First-principles data

Compound; Symmetry; System; Method; Remark; Result
cubic Y6Al2C; Fm-3m; (1 1 1) facet, 22.1 Å film; HSE06 hybrid DFT; -; work function 3.64 eV
Mg3Tl4Al2; C2/m; -; r2SCAN meta-GGA; -; "density 7.375 g/cm³; mean distance to the nearest neighbour 2.955 Å; lattice constant a 11.08 Å; lattice constant b 5.114 Å; lattice constant c 9.086 Å; β of the conventional cell 124.3 °"
rhombohedral Zr3VS8; R-3m; 2D slab, 1 layer; DFT (PBEsol); -; "density of states within about 0.2 eV of the Fermi level 0.397 states/eV per atom; spin polarisation near the Fermi level 99.26 %; largest spin moment on one atom 1.007 μB"
rhombohedral Li2HfCl6; R-3; 2D slab, 2 layers; r2SCAN+D3(BJ)-ATM; -; cleavage energy 0.17 J/m²
Sc2InN3; Cmcm; (001) surface, 4.5 Å film; HSE06 hybrid DFT; -; surface energy 1.07 J/m²
tetragonal AgZnCdAlS4; I-4; -; PET-OMat-S (machine-learned potential); -; "transverse speed of sound in a polycrystal 2.388 km/s; elastic Debye temperature 283.4 K"
NiAs-type AlP; P6_3/mmc; palladium substituting for aluminum, 1 in 24; r2SCAN+D3(BJ)-ATM; -; substitution energy 0.69 eV
rhombohedral RbAu3Si; R3; lead substituting for silicon, 1 in 7; r2SCAN meta-GGA; -; calculated gap between filled and empty levels 0.128 eV
orthorhombic SrYCuSeTe2; Cmcm; iodine substituting for tellurium, 1 in 12; r2SCAN meta-GGA; -; "lattice constant a 4.274 Å; lattice constant b 14.43 Å; lattice constant c 10.80 Å; mean distance from the doped site to its nearest neighbour 3.065 Å; change in volume per atom 0.106 %"
cubic ScPt7; Fm-3m; nickel substituting for platinum (next to 10 Pt and 2 Sc), 1 in 28; HSE06 hybrid DFT; -; density of states within about 0.4 eV of the Fermi level 0.734 states/eV per atom
triclinic MgGa2Se2Te2; P1; neutral antisite magnesium on the gallium sublattice (site 1 of 2), 35-atom cell, from the pure elements; PET-OMat-S+D3(BJ) (machine-learned potential); -; formation energy -0.55 eV
tetragonal YCuAs2; I4/mmm; (1 0 0) facet, 5.8 Å film; HSE06 hybrid DFT; -; work function 4.57 eV
trigonal CsNaPbF6; P312; neutral hydrogen interstitial, 27-atom cell; evGW0@r2SCAN; -; calculated gap between filled and empty levels 4.237 eV
Ni2Sn; P63/mmc; Al substituting for Ni (11-fold site), 1 in 24; DFT (PBEsol); -; density of states within about 0.4 eV of the Fermi level 0.559 states/eV per atom
Pd3Bi; Pmma; (100) surface, 21.1 Å film; AM05; -; density of states within about 0.2 eV of the Fermi level 0.484 states/eV per atom
PbZnTe2; -; neutral tellurium vacancy (next to 3 Pb) in a sheet, 36-atom cell; HSE06 hybrid DFT; -; "calculated widest gap near the Fermi level 0.845 eV; calculated gap between filled and empty levels 0.845 eV"
Ti2Nb8Ge3Si3; P1; neutral Ge-on-Nb antisite (site 2 of 4), 32-atom cell; r2SCAN meta-GGA; -; "mean outward shift of the defect site's first shell of neighbours 0.024 Å; largest shift of a host atom 0.199 Å"
ZnPbF6; R-3; (11-20) surface, 13.1 Å film; r2SCAN meta-GGA; -; calculated smallest direct gap 2.542 eV
tetragonal SnGeSi5C; I-4; -; r2SCAN meta-GGA; -; bulk modulus 103 GPa
ScZr2Al; P4/mmm; neutral N interstitial, 32-atom cell; vdW-DF3-opt2; -; density of states within about 0.4 eV of the Fermi level 0.934 states/eV per atom
orthorhombic CrAs2; Pnn2; germanium substituting for arsenic, 1 in 24; PET-OMat-S (machine-learned potential); doubtful; substitution energy 0.53 eV
hexagonal LiO; P6_3/mmc; iron substituting for lithium (site 1 of 2), 1 in 36; DFT (PBEsol); -; "net spin moment of the cell 3 μB; largest spin moment on one atom 2.680 μB"
orthorhombic RbKS; Pnma; (0 1 0) facet, 9.9 Å film; N12-SX; -; calculated band gap 2.41 eV
SnGe2; I-4m2; (100) surface, 6.3 Å film, hydrogen-capped; DFT (PBEsol); -; surface energy relative to the bulk and H2 molecules 0.376 J/m²
tetragonal PtAlO4; I4_1md; sulfur substituting for oxygen (next to 2 Al and 1 Pt), 1 in 16; DFT (PBEsol); -; density of states within about 0.4 eV of the Fermi level 0.425 states/eV per atom
monoclinic Ta2PdS6; C2/m; -; rev-vdW-DF2; -; density of states within about 0.4 eV of the Fermi level 0.131 states/eV per atom
BaYBi; I4/mmm; (001) surface, 9.1 Å film; DFT (PBEsol); -; density of states within about 0.2 eV of the Fermi level 1.635 states/eV per atom
orthorhombic Zr2Ir3PtSi4; C222; hafnium substituting for zirconium, 1 in 6; r2SCAN meta-GGA; -; substitution energy 0.46 eV
monoclinic LiRuBi2O6; P2_1/c; neutral oxygen vacancy (4-fold site), 40-atom cell; r2SCAN meta-GGA; not the ground state; "mean outward shift of the defect site's first shell of neighbours 0.083 Å; largest shift of a host atom 0.317 Å"
BaCu2HfSe4; I222; (001) surface, 4.2 Å film; HISS; -; calculated smallest direct gap 3.662 eV
MAX-phase Ti2AlN; -; niobium substituting for titanium, 1 in 16; N12; -; substitution energy 0.72 eV
tetragonal TaGa2Al; I4/mmm; (1 0 0) facet, 11.4 Å film; HSE06 hybrid DFT; -; calculated band gap 0.00 eV